With r²SCAN shifted to the HSE06 gap, we obtain for NiHf2S4 (space group Cm, No. 8) a refractive index at 589 nm (at 51° from a) of 3.81, a refractive index at 589 nm (at 23° from c) of 4.23 and a refractive index at 589 nm (along b) of 4.25.
With r²SCAN shifted to the HSE06 gap, we obtain for Cu3(P2O7)2 (space group P-1, No. 2) a refractive index at 589 nm (at 46° from b) of 2.04, a refractive index at 589 nm (at 42° from c) of 2.87 and a refractive index at 589 nm (at 47° from a) of 4.66.
With r²SCAN shifted to the HSE06 gap, we obtain for Na(H3PO4)(H2PO4) (space group P21/c) a refractive index at 589 nm (at 30° from a) of 1.46, a refractive index at 589 nm (at 29° from c) of 1.50 and a refractive index at 589 nm (along b) of 1.51.
With r²SCAN+rVV10 shifted to the HSE06 gap, we obtain for C32H28MnO10 (space group P-1, No. 2) a refractive index at 589 nm (at 23° from a) of 1.66, a refractive index at 589 nm (at 26° from b) of 1.99 and a refractive index at 589 nm (at 30° from c) of 2.01.